Simulation summary

At the r²SCAN level, a freestanding 0.71-nm-thick (111)-oriented thin film of metallic silver in Fm-3m, No. 225 (slab of 3 atomic layers, ordered F adlayer (6.9 atoms/nm²) on the top surface) shows a perpendicular offset Δz of F above the highest-lying atom of the film of 1.43 Å and a shortest F–Ag adsorbate–substrate distance of 2.19 Å.